## rhombohedral ZnInGaO₄ (indium gallium zinc oxide) (space group #160), Hf_Ga defect, ordered host, 1×10²⁰ defects per cm³ in charge state +1, excluding free-carrier scattering
r2SCAN + T-matrix and Boltzmann transport results
remark: this method missed its lab check on dopants that give free carriers; the defect's scattering is probably a little low; the real, disordered material conducts heat much less well
average phonon-defect scattering rate at 1.5 THz: 2.9 ns⁻¹